First-principles data

Th3P4-type Hf$_3$N$_4$(321) surface | r2SCAN meta-GGA | surface energy γ 2.10 J/m^2
HfAu$_2$(211) surface in I4/mmm, No. 139 | r2SCAN meta-GGA | surface energy γ 1.57 J/m^2
CoPdP(101) surface in P4/nmm, No. 129, treated as non-magnetic | r2SCAN meta-GGA | surface energy γ 1.51 J/m^2
LiN2 in P63/mmc, (20-21) surface | r2SCAN+rVV10 | surface energy γ 0.59 J/m^2